Calculated properties

| Crystal | Space group | System | Functional | Remark | Result |
|---|---|---|---|---|---|
| GaScCu2O4 | P-3m1 | oxygen vacancy defect, site 2d at 1/3 2/3 0.42 | HSE06 | further charges may be stable | trap level Et − Ev (2+/+) 0.36 eV; trap depth Ec − Et (2+/+) 2.17 eV; trap level Et − Ev (+/0) 0.76 eV; trap depth Ec − Et (+/0) 1.76 eV |
| ZnMg2O3 | Cmc21 | nitrogen-on-oxygen substitution, site 4a at 0 0.33 0.89 | r2SCAN with HSE06 band edges | - | trap level Et − Ev (0/−) 2.58 eV; trap depth Ec − Et (0/−) 1.71 eV |